Formula, Symmetry, System, Theory, Remark, ω_max(Γ) [cm^-1]
CdPdPt, C2/m, in the PtPdIn lattice, PET-OMat-S (machine-learned potential), without LO-TO splitting, 177